| compound | symmetry | functional | result |
|---|---|---|---|
| tetragonal RuMg8 | I4/mmm, No. 139 | r2SCAN | Ru 4d projected DOS at the Fermi level (states/eV per Ru atom) 0.56 |
| CaLaGaAl | F-43m | r2SCAN | Ca 3d projected DOS at the Fermi level (states/eV per Ca atom) 0.48; La 5d projected DOS at the Fermi level (states/eV per La atom) 0.72; La 4f projected DOS at the Fermi level (states/eV per La atom) 0.15; Ga 4s projected DOS at the Fermi level (states/eV per Ga atom) 0.040; Ga 4p projected DOS at the Fermi level (states/eV per Ga atom) 0.44; Al 3p projected DOS at the Fermi level (states/eV per Al atom) 0.58 |
| orthorhombic Ga4Fe3Sc2 | Fmmm, No. 69 | r2SCAN | Sc 3d projected DOS at the Fermi level (states/eV per Sc atom) 0.64; Fe 3d projected DOS at the Fermi level (states/eV per Fe atom) 0.59; Ga 4s projected DOS at the Fermi level (states/eV per Ga atom) 0.050; Ga 4p projected DOS at the Fermi level (states/eV per Ga atom) 0.29 |
| rhombohedral Y8Ge3AsTe3 | R-3m, No. 166 | r²SCAN+rVV10 | Y 4d projected DOS at the Fermi level (states/eV per Y atom) 0.45; Ge 4s projected DOS at the Fermi level (states/eV per Ge atom) 0.002; Ge 4p projected DOS at the Fermi level (states/eV per Ge atom) 0.089; As 4s projected DOS at the Fermi level (states/eV per As atom) 0.005; As 4p projected DOS at the Fermi level (states/eV per As atom) 0.011; Te 5s projected DOS at the Fermi level (states/eV per Te atom) 0.002 |
| hexagonal Zn3Ag6Ba2 | P-62m, No. 189 | r2SCAN | Ba 5d projected DOS at the Fermi level (states/eV per Ba atom) 0.66; Ag 4d projected DOS at the Fermi level (states/eV per Ag atom) 0.029; Zn 3d projected DOS at the Fermi level (states/eV per Zn atom) 0.005 |
| trigonal Ga2Zn2CaSr | P-3m1, No. 164 | r2SCAN | Sr 4d projected DOS at the Fermi level (states/eV per Sr atom) 0.40; Ca 3d projected DOS at the Fermi level (states/eV per Ca atom) 0.27; Zn 3d projected DOS at the Fermi level (states/eV per Zn atom) 0.009; Ga 4s projected DOS at the Fermi level (states/eV per Ga atom) 0.016; Ga 4p projected DOS at the Fermi level (states/eV per Ga atom) 0.42 |
| monoclinic TaHfSc2C4 | P2/m, No. 10 | r2SCAN | Sc 3d projected DOS at the Fermi level (states/eV per Sc atom) 0.21; Hf 5d projected DOS at the Fermi level (states/eV per Hf atom) 0.14; Ta 5d projected DOS at the Fermi level (states/eV per Ta atom) 0.15; C 2p projected DOS at the Fermi level (states/eV per C atom) 0.42 |
| UZr3N4 | P2/c | r2SCAN | U 6d projected DOS at the Fermi level (states/eV per U atom) 0.24; U 5f projected DOS at the Fermi level (states/eV per U atom) 1.97; Zr 4d projected DOS at the Fermi level (states/eV per Zr atom) 0.49; N 2p projected DOS at the Fermi level (states/eV per N atom) 0.085 |
| monoclinic WTa3 | P2/m, No. 10 | r2SCAN | Ta 5d projected DOS at the Fermi level (states/eV per Ta atom) 0.90; W 5d projected DOS at the Fermi level (states/eV per W atom) 0.57 |
| LaSnO | P4/nmm | r2SCAN | La 5d projected DOS at the Fermi level (states/eV per La atom) 0.092; La 4f projected DOS at the Fermi level (states/eV per La atom) 0.026; Sn 5s projected DOS at the Fermi level (states/eV per Sn atom) 0.027; Sn 5p projected DOS at the Fermi level (states/eV per Sn atom) 0.42; O 2p projected DOS at the Fermi level (states/eV per O atom) 0.022 |
| monoclinic Pd8Mn2Ti | C2/m, No. 12 | r2SCAN | Ti 3d projected DOS at the Fermi level (states/eV per Ti atom) 1.10; Mn 3d projected DOS at the Fermi level (states/eV per Mn atom) 0.21; Pd 4d projected DOS at the Fermi level (states/eV per Pd atom) 0.23 |
| tetragonal GaPd12Cr3 | P4/mmm, No. 123 | r2SCAN | Cr 3d projected DOS at the Fermi level (states/eV per Cr atom) 1.64; Pd 4d projected DOS at the Fermi level (states/eV per Pd atom) 1.04; Ga 4s projected DOS at the Fermi level (states/eV per Ga atom) 0.098; Ga 4p projected DOS at the Fermi level (states/eV per Ga atom) 0.18 |
| NbNi4Al3 | R-3m | r2SCAN | Nb 4d projected DOS at the Fermi level (states/eV per Nb atom) 1.23; Ni 3d projected DOS at the Fermi level (states/eV per Ni atom) 0.56; Al 3p projected DOS at the Fermi level (states/eV per Al atom) 0.24 |
| Ta2P5 | Pnma | r2SCAN | Ta 5d projected DOS at the Fermi level (states/eV per Ta atom) 0.74; P 3p projected DOS at the Fermi level (states/eV per P atom) 0.22 |
| CuIn2Ga8 | P4/mmm | r2SCAN | Cu 3d projected DOS at the Fermi level (states/eV per Cu atom) 0.086; In 5s projected DOS at the Fermi level (states/eV per In atom) 0.12; In 5p projected DOS at the Fermi level (states/eV per In atom) 0.28; Ga 4s projected DOS at the Fermi level (states/eV per Ga atom) 0.081; Ga 4p projected DOS at the Fermi level (states/eV per Ga atom) 0.28 |
| Au2RuF8 | P-1 | r²SCAN+rVV10 | Au 5d projected DOS at the Fermi level (states/eV per Au atom) 0.19; Ru 4d projected DOS at the Fermi level (states/eV per Ru atom) 0.50; F 2p projected DOS at the Fermi level (states/eV per F atom) 0.051 |
| monoclinic TaSc5N6 | C2/m, No. 12 | r2SCAN | Sc 3d projected DOS at the Fermi level (states/eV per Sc atom) 0.26; Ta 5d projected DOS at the Fermi level (states/eV per Ta atom) 0.55; N 2p projected DOS at the Fermi level (states/eV per N atom) 0.069 |
| tetragonal MoTi2Ge2 | P4/mbm, No. 127 | r2SCAN | Ti 3d projected DOS at the Fermi level (states/eV per Ti atom) 0.44; Mo 4d projected DOS at the Fermi level (states/eV per Mo atom) 0.53; Ge 4s projected DOS at the Fermi level (states/eV per Ge atom) 0.004; Ge 4p projected DOS at the Fermi level (states/eV per Ge atom) 0.066 |
| LaCu4Si3 | P4/mmm | r2SCAN | La 5d projected DOS at the Fermi level (states/eV per La atom) 0.55; La 4f projected DOS at the Fermi level (states/eV per La atom) 0.078; Cu 3d projected DOS at the Fermi level (states/eV per Cu atom) 0.14; Si 3p projected DOS at the Fermi level (states/eV per Si atom) 0.40 |
| cubic Ni2Y | Fd-3m, No. 227 | r2SCAN | Y 4d projected DOS at the Fermi level (states/eV per Y atom) 0.29; Ni 3d projected DOS at the Fermi level (states/eV per Ni atom) 0.30 |
| rhombohedral AlZn6PdBa2 | R-3m, No. 166 | r2SCAN | Ba 5d projected DOS at the Fermi level (states/eV per Ba atom) 0.86; Pd 4d projected DOS at the Fermi level (states/eV per Pd atom) 0.18; Zn 3d projected DOS at the Fermi level (states/eV per Zn atom) 0.008; Al 3p projected DOS at the Fermi level (states/eV per Al atom) 0.52 |
| Rb2Cu2VTe4 | C222 | r²SCAN+rVV10 | Cu 3d projected DOS at the Fermi level (states/eV per Cu atom) 0.12; V 3d projected DOS at the Fermi level (states/eV per V atom) 1.38; Te 5s projected DOS at the Fermi level (states/eV per Te atom) 0.005; Te 5p projected DOS at the Fermi level (states/eV per Te atom) 0.20 |
| tetragonal GaIrLaN | P4/nmm, No. 129 | r2SCAN | La 5d projected DOS at the Fermi level (states/eV per La atom) 0.23; La 4f projected DOS at the Fermi level (states/eV per La atom) 0.042; Ir 5d projected DOS at the Fermi level (states/eV per Ir atom) 0.62; Ga 4s projected DOS at the Fermi level (states/eV per Ga atom) 0.030; Ga 4p projected DOS at the Fermi level (states/eV per Ga atom) 0.25; N 2p projected DOS at the Fermi level (states/eV per N atom) 0.088 |
| tetragonal ZnPt9Ti2 | P4/mmm, No. 123 | r2SCAN | Ti 3d projected DOS at the Fermi level (states/eV per Ti atom) 0.17; Pt 5d projected DOS at the Fermi level (states/eV per Pt atom) 0.64; Zn 3d projected DOS at the Fermi level (states/eV per Zn atom) 0.003 |